DFT results

- OH-terminated α-cristobalite SiO2(101) bearing 4.9 single Si–OH groups per square nanometer, surface O atom (bonded to Si, and to Nb of the adsorbate; 0.1 Å below the adsorbate-free surface's top heavy atom) beside reacted Nb(NtBu)(NEt2)3 (turned into C16H41N4Nb (with H2 from the slab, on O)), 0.61 nm⁻² coverage: PBEsol ΔSCF on r²SCAN+rVV10 geometries (remark: its lab check passed, but had no case like this; other products may be lower) core-level O 1s binding energy (from the vacuum level of the adsorbate-free surface, calibrated to one measured line) 536.47 eV, core-level O 1s binding-energy shift (relative to the substrate's own line) -1.47 eV
- AlN (wurtzite), Sc content 41.7% of all cation sites, Sc in alternate (0001) layers only, Al28Sc20N48 supercell, cell shape and volume relaxed to zero stress: HSE (remark: this method missed its lab check) calculated band gap (counting any defect levels) 4.62 eV
- e + Rh(CO)(PH3) → PH3 + Rh(CO)+ + 2e (dissociative ionization, gas phase): ωB97M-V//ωB97X-D3(BJ) (remark: not checked against measurements) thermochemical threshold energy at 0 K 9.01 eV
- InGaZnO4 in the amorphous state, Zn atom (bonded to 5 O at 1.99 to 2.21 Å), quenched sample no. 5, free of defects: HSE06 on r²SCAN geometries (remark: such values missed their lab check; a learned potential made the glass) quadrupole coupling C_Q of ⁶⁷Zn 19.5 MHz
- wurtzite-type ZnO with cadmium substituted on 8.33% of the cation sites, fully relaxed, single Zn44Cd4O48 SQS, single domain: GGA-PBEsol (remark: the same calculation in r2SCAN+rVV10 missed its lab check; the gap is narrow, which makes responses unsure) piezoelectric constant d33 13.3 pm/V, piezoelectric constant d31 -6.6 pm/V, piezoelectric constant d15 -14.9 pm/V, piezoelectric constant d33,f of a clamped film (along c) 6.27 pm/V
- nickel–molybdenum neutral-atom pair in isolation, lowest state found, head-on (180° c.m. scattering), c.m. energies: scalar-relativistic Hartree-Fock (remark: not checked against measurements) distance of closest approach (at 3 eV) 2.053 Å, distance of closest approach (at 10 eV) 1.662 Å, distance of closest approach (at 30 eV) 1.307 Å, distance of closest approach (at 100 eV) 1.025 Å, distance of closest approach (at 300 eV) 0.805 Å, distance of closest approach (at 1000 eV) 0.603 Å
- S substituting for Ir at the metastable form of the coincidence interface of IrAl(110) with O-terminated α-quartz SiO2(0001), Γ = 1/1.27 atoms/nm², 10:6 interface supercell, twisted by 0°, SiO2 lattice strained 1.4% and -0.6%: r²SCAN (remark: this method missed its lab check; an idealized interface, with no sites tried inside the SiO2; the partner has distorted; the clean interface may be only metastable; the host has moments that may be an artifact; the fracture surfaces are metastable; a lower, rearranged form isn't counted; the conductor would break within itself first; the bare oxygen-rich face may have a lower form) Rice-Wang change in the work of separation per solute atom (negative if embrittling) (solute on the IrAl fracture surface) -1.08 eV, change in the work of separation per area (solute on the IrAl fracture surface) -0.14 J/m²
- the gas-phase ion-pair formation e⁻ + MnMe → Mn⁺ + CH3⁻ + e⁻: PBE0-D3(BJ)//ωB97X-D3(BJ) (remark: not checked against measurements; a ground state's spin is unsure) thermochemical threshold energy at 0 K 8.74 eV
- adsorbate-free Rh(111) surface, ordered monolayer of the thiol C18H38S (R-SH → RS* + ½ H2, R = octadecyl): BEEF-vdW on rev-vdW-DF2 geometries (remark: this kind of calculation missed its lab check) packing density with the lowest energy per molecule (out of 4.02, 4.6 and 5.36) 5.36 molecules/nm²
- Pca2₁ ZrO2 with 12.5% Ti on the cation sites, (001) film, ε_xx = ε_yy = +2%, single SQS cell (Zr28Ti4O64): r²SCAN+rVV10 (remark: not checked against measurements; the polar phase is strongly distorted) mean static permittivity (at fixed strain) 38.7, static permittivity normal to the film (at fixed strain) 48.6, mean optical permittivity 5.19, static permittivity along the long axis a (at fixed strain) 23.2, static permittivity along b (at fixed strain) 44.5, static permittivity along the polar axis c (at fixed strain) 48.6
- porous organosilica glass (SiCOH) with Me/Si = 2/3 (simulation cell: Si27C18O45H54), reaction Si-O + NH3 → Si-NH2 + H-O of one molecule with one Si-O bond, lowest among the bonds of this kind examined: r²SCAN on r²SCAN+rVV10 geometries (remark: the same calculation in r2SCAN+rVV10 missed its lab check on reaction energies; the glass is a bond-switching model) reaction energy (from the free gas and the empty glass, negative if favourable) 0.21 eV
- Mn at the fcc Ir Σ5 (210)[001] symmetric tilt GB, A = 0.83 nm² per solute: RPBE (remark: the same calculation in r2SCAN missed its lab check) segregation energy from a substitutional site in bulk Ir (negative if bound) (most stable site) 0.01 eV
- MoSi2 (space group I4/mmm), Cu on Mo's site: GGA-PBEsol (remark: not checked against measurements) formation energy relative to that of Cu's most stable site (extreme Mo-rich limit, where a native defect costs no energy) 5.47 eV, formation energy relative to that of Cu's most stable site (extreme Si-rich limit, where a native defect costs no energy) 0.00 eV, formation energy relative to that of Cu's most stable site (chemical potentials midway between their two extremes) 1.15 eV
- (2×1)-reconstructed Si(100) surface with each dimer capped by one NH2 and one H and all NH2 on the same side of the row, band of the rock of CH3 bonded to Si (the 2nd highest in wavenumber of 3 such; 2 modes per cell) at the reacting site after the step N-H* + SiMe3(NMe2) → N-SiMe3* + HNMe2, 1.2 nm² supercell: r²SCAN+rVV10 (remark: the product may have lower forms) harmonic wavenumber (intensity-weighted mean) 758 cm-1, harmonic wavenumber with D in place of H 623 cm-1
- tetragonal PbZr0.5Ti0.5O3(001) thin film (space group P4mm) with aluminum (001) top and bottom electrodes shorted together, 17 cation planes thick, ending in (Zr,Ti)O2, ordered alloy, fcc Al strained to fit the film, abrupt single-domain model, at the interface that the polarization points away from: r²SCAN+rVV10 (remark: not checked against measurements) areal density of contacts from the film's O to the electrode's Al 12.6 per nm², shortest length of contacts from the film's O to the electrode's Al 1.85 Å, mean length of contacts from the film's O to the electrode's Al 1.85 Å, areal density of contacts from the film's Zr to the electrode's Al 12.6 per nm², shortest length of contacts from the film's Zr to the electrode's Al 3.06 Å, mean length of contacts from the film's Zr to the electrode's Al 3.06 Å
- amorphous SiCN:H dielectric whose H atomic fraction is 21% (represented by Si46N32C26H28), reaction Si-H + NH3 → Si-NH2 + H2 of one molecule with one Si-H bond, Si–H 1.49 Å, one bond taken as typical, target Si bearing 1 H, 1 N and 2 C, outgoing H linked to 1 Si: PBE0-D3(BJ) on r²SCAN+rVV10 geometries (remark: barely checked against measurements; the glass is a bond-switching model; this glass's gap and easiest reactions may be those of defects; probably about 0.2 eV too low, to judge by coupled cluster on molecules; the highest of 2 saddles; a higher saddle may lie on the way) transition-state energy (relative to the free gas and the empty glass) 1.67 eV